Computed values

2H-WS$_2$, S monovacancy (V$_{\mathrm{S}}$), 2H polytype, at the measured lattice, charge 0, atom: W with 5 S at 2.37 to 2.40 Å, 2.4 Å from the defect by r2SCAN ΔSCF (remark: such values missed their lab check, which had only other elements) → core-level W 4f binding-energy shift (relative to the perfect crystal) -0.09 eV, initial-state part of the W 4f shift (relative to the perfect crystal) -0.02 eV, final-state (screening) part of the W 4f shift (relative to the perfect crystal) -0.07 eV
2H-WSe$_2$ [P6$_3$/mmc, #194], vacancy-Cl pair (V$_{\mathrm{Se}}$–Cl$_{\mathrm{Se}}$), 2H polytype, at the measured lattice, charge -1, atom: W with 1 Cl at 2.45 Å, 4 Se at 2.49 to 2.60 Å and 1 W at 2.78 Å, 2.4 Å from the defect by HSE06 ΔSCF on r2SCAN geometries (remark: such values missed their lab check, which had only other elements) → core-level W 4f binding-energy shift (relative to the perfect crystal) -0.62 eV
W(110)/m-HfO$_2$(010)/W(110) (+5.6 O/nm²), W atom (bonded to 1 O at 2.17 Å and 10 W at 2.68 to 3.21 Å; bonded to the added O; 4.4 Å into the electrode from the electrode's outer plane) at interstitial O (3.5 Å into the electrode from the electrode's outer plane) in a stack by PBEsol ΔSCF on r2SCAN geometries (remark: atoms' shifts narrowly missed their lab check; one small model of the interface) → core-level W 4f binding-energy shift (relative to the same atom without the defect) 0.26 eV, initial-state part of the W 4f shift (relative to the same atom without the defect) 0.35 eV, final-state (screening) part of the W 4f shift (relative to the same atom without the defect) -0.09 eV